First-principles data

β-Si3N4(0001) with 6.0 NH2 and 6.0 NH per nm², gain peak (mostly the symmetric C-H stretch of CH3 bonded to C) in the infrared difference spectrum (after less before, reacting groups only, field normal to the surface, 20 cm-1 line width) of the step Ru(dmbd)(CO)3 → Ru(dmbd)(CO)2* + CO (dmbd = 2,3-dimethylbutadiene), 1.5 nm² cell
functional: r²SCAN+rVV10
remark: not checked against measurements; the product may have lower forms
ΔIIR gained per cell (equal-height single line): 13 km/mol

elementary step CCH₂CHCCCHCHC* + O* → CCHCHCCCHCHC* + OH* on Ir(100)
functional: r²SCAN+rVV10//rev-vdW-DF2
remark: not checked against measurements
ΔE of reaction with adsorbates at infinite separation: -0.29 eV

In₂O₃ in the Ia-3 structure with 3.12% substitution of In by Se (9.5×10²⁰ cm⁻³), neutral dopants periodically arranged on sites of symmetry 1 with 6-fold oxygen coordination, undoped lattice constants from r2SCAN, SOC omitted
functional: r2SCAN
remark: the same calculation in HSE06 missed its lab check; another form is close in energy, and other methods may prefer it
optical bandgap increase with EF raised rigidly in the undoped host bands to give the same electron count: 1.221 eV
optical effective mass m*_opt from rigidly filling the undoped host's conduction band with as many electrons: 0.389 m_0
bare plasma energy for the same number of electrons in the rigid bands of the undoped host: 1.84 eV

low-density a-InGaZnO₄ (ρ = 4.75 g/cm³), O atom (neighbours Zn at 1.85 Å (which has 3 O), Zn at 1.93 Å (4 O), In at 2.04 Å (4 O); 2.91 Å from the defect) at an O vacancy (charge 0; the missing O was bonded to 1 In and 1 Ga; nearest metals In at 1.6 Å, Ga at 1.6 Å, In at 3.2 Å, Zn at 3.6 Å and Ga at 3.8 Å)
functional: LAK with a full core hole on r²SCAN geometries
remark: such values missed their lab check; a learned potential made the glass
oxygen K-edge absorption threshold shift ΔE relative to the same atom in the absence of the defect: 0.06 eV
centre-of-gravity shift of the O K-edge absorption spectrum with respect to the same atom in the defect-free cell: -0.11 eV

Al₃Sc (scandium trialuminide) (space group Pm-3m, no. 221), beryllium at the scandium position
functional: r2SCAN
remark: not checked against measurements
defect formation energy of dissolved Be, chemical potentials fixed by bulk Be and bulk Sc: 3.62 eV

the gas-phase dissociative electron attachment e⁻ + Ru(PF3)5 → Ru(PF3)4 + PF3⁻
functional: PBE0-D3(BJ)//ωB97X-D3(BJ)
remark: not checked against measurements
thermochemical threshold at 0 K: 2.13 eV

amorphous In-Zn-O with In:Zn = 2:1, In atom (bonded to 5 O; 3.34 Å from the defect) at an O vacancy holding two H (charge 0; as two H on metals; the missing O was bonded to 3 In and 1 Zn; nearest metals In at 2.0 Å, In at 2.1 Å, In at 2.4 Å, Zn at 2.7 Å and In at 3.3 Å)
functional: r2SCAN
remark: not checked against measurements; a learned potential made the glass; with the core hole its sign may differ
In 1s binding energy shift in the initial-state approximation, relative to the In mean in the pristine film: 0.03 eV
initial-state In 1s core-level binding energy shift relative to the same atom in the defect-free structure: 0.02 eV

C (carbon) (space group Fd-3m, no. 227), beryllium–oxygen complex (Be_C–O_C), total magnetic moment 1 μB for q = +1 and 0 μB for q = 0
functional: HISS
remark: from an extrapolated curve; such barriers missed their lab check, and real ones can be far lower
hole capture barrier Eb (classical, CCD, initial charge state q = 0): 0.04 eV

α-cristobalite SiO₂(101) with a single-silanol density of 4.9 nm⁻², band of the antisymmetric Si-O stretch of O bonded to two Si (one mode per cell) at the reacting site before the step O-SiMe3* + AlCl3 → O-AlCl2* + SiMe3Cl (earlier: SiMe3(NMe2) binds at O-H and loses NMe2 as HNMe2), in-plane cell area of 1.6 nm²
functional: rev-vdW-DF2
remark: such values missed their lab check in r2SCAN+rVV10
ω_harm: 1043 cm-1

reaction Cu(dmap)2(g) + [Al(N(CH3)2)3]2(g) → Cu(s) + 2 Al(N(CH3)2)2(dmap)(g) + 2 CH3NCH2(g) + H2(g), dmap: 1-dimethylamino-2-propoxide
functional: r²SCAN+rVV10//rev-vdW-DF2
remark: this method missed its lab check, putting depositions too far uphill
electronic energy of reaction: 0.69 eV
free energy change of the reaction at 200 °C, 1 bar of each gas: -2.09 eV
free energy change of the reaction at 300 °C, 1 bar of each gas: -2.59 eV
free energy change of the reaction at 400 °C, 1 bar of each gas: -3.09 eV

the gas-phase reaction ZrCpBr3 → ZrCpBr2 + Br
functional: a collision-limit estimate on ωB97M(2)//PBE0-D3(BJ)
remark: not checked against measurements
log10(k∞,max/s⁻¹) at 200 °C: -26.4
log10(k∞,max/s⁻¹) at 300 °C: -18.9
log10(k∞,max/s⁻¹) at 400 °C: -13.6

reaction Ru(CH2CHCHCH2)(PhEt)* + O* → Ru(CH2CHCHCH)(PhEt)* + OH* on Ru(0001), PhEt: ethylbenzene
functional: RPBE//rev-vdW-DF2
remark: this method puts whole depositions too far uphill; a bond is so stretched that an adsorbate may be little more than its pieces
ΔE of reaction with adsorbates at infinite separation: -0.14 eV

HfZrO₄ (HZO) (space group Pc, no. 7), lanthanum–tungsten complex (La_Zr–W_Hf), polar orthorhombic phase, Hf and Zr in alternate (001) planes, charge -1, spin 1, about C1 symmetry, nucleus: W with 7 O at 1.93 to 2.26 Å, part of the defect and with the most spin
functional: DD-PBE0 on HSE06 geometries
remark: transition-metal guests' couplings missed their lab check; much of the isotropic part may be the PAW potential's error; the PAW potential made test molecules' isotropic parts too large; the orbital term is left out, and may be large; the isotropic part lacks core polarization
isotropic component of the ¹⁸³W hyperfine interaction: -193 MHz

wurtzite AlN (space group P63mc), Ge on Al's site next to Zr on Al's site, charge -1, spin 1/2, about Cs symmetry, nucleus: Zr with 4 N at 2.01 to 2.28 Å and 1 Ge at 2.60 Å, part of the defect and with the most spin
functional: HSE06
remark: hardly checked against measurements for such a metal; much of the isotropic part may be the PAW potential's error; the isotropic part is numerically unsure by about 3 MHz; the orbital term is left out, and may be large; the isotropic part lacks core polarization
smallest-magnitude principal value of the ⁹¹Zr hyperfine tensor: 41.4 MHz
A(⁹¹Zr) principal value (middle in magnitude): 43.5 MHz
⁹¹Zr hyperfine interaction tensor eigenvalue of greatest magnitude: 83.5 MHz

amorphous In-Zn-O with In:Zn = 5:1, In atom (with a share of the trapped electrons; neighbours O at 2.18, 2.25, 2.28, 2.30 and 2.41 Å; nearest metal In at 3.14 Å; 1.65 Å from the defect) at an O vacancy (charge 0; the missing O was bonded to 3 In; nearest metals In at 1.7 Å, In at 1.8 Å, In at 2.1 Å, In at 3.5 Å and In at 3.8 Å)
functional: r2SCAN
remark: such values missed their lab check, which had only other elements; a learned potential made the glass; it may ionize in a larger cell
¹¹⁵In quadrupolar coupling constant C_Q: 123 MHz
quadrupole asymmetry parameter η: 0.24

Al₄Sb₃As (space group P-43m, no. 215), bismuth at the aluminum position, chemically ordered alloy
functional: r²SCAN+rVV10 with HSE06 band edges
remark: such peaks were too low in GaN
luminescence peak if a centre of charge +1 captures an electron radiatively: 0.69 eV